{"compound": "CrMnPtZn", "space_group": "F-43m", "method": "DFT-r2SCAN", "magnetic moment [Bohr magnetons per atom]": 0.21}
{"compound": "AlMo₄Se₈", "space_group": "F4̄3m", "method": "DFT-r2SCAN", "magnetic moment [Bohr magnetons per atom]": 0.08}